DFT results

| Compound | Symmetry | Case | Functional | Remark | E_rel (reference: R3 ordering, 42% unlike pairs) [meV/atom] |
|---|---|---|---|---|---|
| AlIn2O6Sc | R3 | R3 order with 58% unlike pairs | LAK | doubtful: it includes the strain energy of another functional's geometry | 8.985 |